## AM-2 (K$_2$TiSi$_3$O$_9$·H$_2$O)
DFT (r2SCAN) results
elastic constant (C44): 37.7 GPa
elastic constant (C55): 34.2 GPa
elastic constant (C66): 41.2 GPa

## Na4MgH6 (Cc)
DFT (r2SCAN) results
hole mass (along a): 3.6 m_e
hole mass (along b): 5.2 m_e
hole mass (normal to the ab plane): 24 m_e

## Ni$_3$V$_2$Ge (P6$_3$/mmc)
DFT (r2SCAN) results
magnetisation: 0.65 T
spin polarisation at Fermi level: 5 %

## CuH10As4O16 (P-1)
r²SCAN+U+rVV10 results
field gradient Vzz (Cu): -17.4 ×10²¹ V/m²
field gradient's asymmetry (Cu): 0.18
quadrupole coupling size (Cu): 92.8 MHz
highest NQR line (Cu): 46.7 MHz

## Ru$_2$WV$_3$ (P4/mmm)
DFT (r2SCAN) results
mean interband ε2 from 800 to 2500 nm: 65

## CH$_3$NH$_3$SnBr$_3$ (Pm)
r²SCAN+rVV10 results
field gradient Vzz (N): 1.18 ×10²¹ V/m²
field gradient's asymmetry (N): 0.23
quadrupole coupling size (N): 0.583 MHz
highest NQR line (N): 0.471 MHz
field gradient Vzz (Sn): -3.28 ×10²¹ V/m²
field gradient's asymmetry (Sn): 0.32

## Co$_4$MoHf (F$\bar{4}$3m)
DFT (r2SCAN) results
mean Bader charge (Hf): 1.55 e
mean Bader charge (Mo): 0.12 e
mean Bader charge (Co): -0.42 e

## Sn$_3$GaCu$_4$La$_2$ (P$\bar{4}$m2)
DFT (r2SCAN) results
states at the Fermi level: 0.38 per eV per atom

## KPb2InBr6 (R3)
r²SCAN+rVV10 results
mean Bader basin volume (K): 22.5 Å³
mean Bader basin volume (Pb): 25.6 Å³
mean Bader basin volume (In): 34.7 Å³
mean Bader basin volume (Br): 42.2 Å³

## BaMg4Ag4 (I4/m)
DFT (r2SCAN) results
permittivity at 633 nm (ε1): -11
permittivity at 633 nm (ε2): 8.5

## RbVH2Cl8 (P-1)
r²SCAN+rVV10 results
calculated least direct gap: 1.12 eV

## La$_4$Sr$_3$O$_9$ (R3)
DFT (r2SCAN) results
mean Bader charge (Sr): 1.58 e
mean Bader charge (La): 2.05 e
mean Bader charge (O): -1.44 e

## Bi$_2$CaF$_{11}$ (Ibam)
DFT (r2SCAN) results
unscreened plasma energy of free electrons: 1.62 eV
least unscreened plasma energy over polarisations: 0.53 eV
lowest plasmon: 1.47 eV
interband onset: 0.65 eV
width of clear window above plasmon: 3.83 eV
sunlight absorbed by an opaque piece: 85 %

## Ba2EuMoO6 (Fm-3m)
DFT (r2SCAN) results
volume: 15.4 Å³ per atom

## PdFeCl$_6$ (C2/c)
r²SCAN+U+rVV10 results
electron effective mass: 15.00 electron masses

## Ag$_2$Na$_3$Br$_5$ (I4/mmm)
r²SCAN+rVV10 results
energy above hull: 8 meV/atom
cohesive energy: 2.96 eV/atom
density: 4.61 g/cm³